Calculated properties

Formula  Functional  Remark  Result
a-Si$_{0.83}$Mg$_{0.17}$O$_{1.83}$  r2SCAN+rVV10  a learned potential made the glass  dens. 2.357 g/cc; elastic modulus 71.1 GPa; average cation coordination 4.09; mean nearest-neighbour bond distance 1.697 Å; energy of formation -2.96 eV per atom
a-Hf$_{0.65}$Ta$_{0.27}$Zr$_{0.08}$O$_{2.135}$  r2SCAN+rVV10  a learned potential made the glass  dens. 8.859 g/cc; elastic modulus 129 GPa; average cation coordination 6.36; mean nearest-neighbour bond distance 2.080 Å; energy of formation -3.52 eV per atom
amorphous Al$_{10}$Mo$_{63}$Si$_{27}$ alloy  r²SCAN  a learned potential made the glass  dens. 7.829 g/cc; mean coordination 12.3; mean nearest-neighbour bond distance 2.790 Å; energy of formation -0.0748 eV per atom
amorphous As42Se58  r2SCAN+rVV10  a learned potential made the glass  dens. 4.447 g/cc; elastic modulus 15.4 GPa; mean coordination 2.42; mean nearest-neighbour bond distance 2.430 Å; energy of formation -0.0396 eV per atom
a-Sb$_{42}$Te$_{58}$  r2SCAN+rVV10  a learned potential made the glass  dens. 5.849 g/cc; elastic modulus 20.2 GPa; mean coordination 2.62; mean nearest-neighbour bond distance 2.890 Å; energy of formation 0.00285 eV per atom
amorphous Ge22Sb21As18Te39  r2SCAN+rVV10  a learned potential made the glass  dens. 5.552 g/cc; elastic modulus 26.2 GPa; mean coordination 2.90; mean nearest-neighbour bond distance 2.704 Å; energy of formation 0.0654 eV per atom
a-Ge$_{16}$Sb$_{34}$Se$_{50}$  r2SCAN+rVV10  a learned potential made the glass  dens. 5.149 g/cc; elastic modulus 23.4 GPa; mean coordination 2.71; mean nearest-neighbour bond distance 2.601 Å; energy of formation -0.126 eV per atom
amorphous Ta78Si22 oxide  r2SCAN+rVV10  a learned potential made the glass  dens. 6.436 g/cc; elastic modulus 86.2 GPa; average cation coordination 5.21; mean nearest-neighbour bond distance 1.890 Å; energy of formation -3.00 eV per atom
amorphous Fe68P16Co10B6  r²SCAN  a learned potential made the glass  dens. 7.212 g/cc; mean coordination 12.1; mean nearest-neighbour bond distance 2.523 Å; energy of formation -0.0864 eV per atom
a-Si$_{0.71}$Al$_{0.21}$Y$_{0.08}$O$_{1.855}$  a learned potential  -  dens. 2.500 g/cc; atomic number density ρ$_{0}$ 68.88 atoms/nm³; mean coordination of the cations 4.207
a-Si$_{0.62}$Mg$_{0.26}$La$_{0.12}$O$_{1.68}$  a learned potential  -  dens. 2.991 g/cc; atomic number density ρ$_{0}$ 71.74 atoms/nm³; mean coordination of the cations 4.548
amorphous Co$_{46}$Fe$_{29}$Mo$_{9}$Zr$_{16}$ alloy  r²SCAN  a learned potential made the glass  dens. 8.219 g/cc; mean coordination 12.5; mean nearest-neighbour bond distance 2.674 Å; energy of formation 0.0543 eV per atom
amorphous Ni82La12P6  r²SCAN  a learned potential made the glass  dens. 8.208 g/cc; mean coordination 11.4; mean nearest-neighbour bond distance 2.628 Å; energy of formation -0.156 eV per atom
a-La$_{0.55}$Ti$_{0.3}$Zr$_{0.1}$Si$_{0.05}$O$_{1.725}$  r2SCAN+rVV10  a learned potential made the glass  dens. 5.371 g/cc; elastic modulus 85.9 GPa; average cation coordination 6.31; mean nearest-neighbour bond distance 2.288 Å; energy of formation -3.62 eV per atom
a-S$_{45}$Sb$_{40}$Te$_{15}$  r2SCAN+rVV10  a learned potential made the glass  dens. 4.616 g/cc; elastic modulus 20.6 GPa; mean coordination 2.52; mean nearest-neighbour bond distance 2.601 Å; energy of formation -0.159 eV per atom
a-As$_{11}$Ge$_{25}$Se$_{29}$Te$_{35}$  r2SCAN+rVV10  a learned potential made the glass  dens. 4.905 g/cc; elastic modulus 18.5 GPa; mean coordination 2.63; mean nearest-neighbour bond distance 2.531 Å; energy of formation -0.0372 eV per atom
a-Ta$_{0.45}$Te$_{0.55}$O$_{2.225}$  r2SCAN+rVV10  a learned potential made the glass  dens. 6.252 g/cc; elastic modulus 60.1 GPa; average cation coordination 4.80; mean nearest-neighbour bond distance 1.960 Å; energy of formation -2.04 eV per atom
amorphous Co$_{68}$Fe$_{16}$P$_{16}$ alloy  r²SCAN  a learned potential made the glass  dens. 8.066 g/cc; mean coordination 12.3; mean nearest-neighbour bond distance 2.507 Å; energy of formation -0.0759 eV per atom
amorphous Sb23Se48S29  r2SCAN+rVV10  a learned potential made the glass  dens. 4.276 g/cc; elastic modulus 15.1 GPa; mean nearest-neighbour bond distance 2.471 Å; energy of formation -0.0503 eV per atom
a-Hf$_{0.48}$Sc$_{0.23}$Al$_{0.19}$La$_{0.1}$O$_{1.74}$  r2SCAN+rVV10  a learned potential made the glass  dens. 6.888 g/cc; elastic modulus 126 GPa; average cation coordination 6.00; mean nearest-neighbour bond distance 2.109 Å; energy of formation -3.66 eV per atom
amorphous B$_{20}$Fe$_{66}$Ta$_{14}$ alloy  r²SCAN  a learned potential made the glass  dens. 9.377 g/cc; mean coordination 12.1; mean nearest-neighbour bond distance 2.523 Å; energy of formation 0.0116 eV per atom
amorphous B$_{28}$Co$_{55}$Ni$_{17}$ alloy  r²SCAN  a learned potential made the glass  dens. 8.132 g/cc; mean coordination 11.9; mean nearest-neighbour bond distance 2.351 Å; energy of formation -0.0171 eV per atom
a-Si$_{0.79}$Ta$_{0.21}$O$_{x}$N$_{y}$ (N/(N+O) = 0.21)  a learned potential  -  dens. 3.550 g/cc; atomic number density ρ$_{0}$ 69.08 atoms/nm³; mean coordination of the cations 4.199
a-Si$_{0.91}$Al$_{0.09}$O$_{1.955}$  r2SCAN+rVV10  a learned potential made the glass  dens. 2.260 g/cc; elastic modulus 71.5 GPa; average cation coordination 4.00; mean nearest-neighbour bond distance 1.630 Å; energy of formation -2.98 eV per atom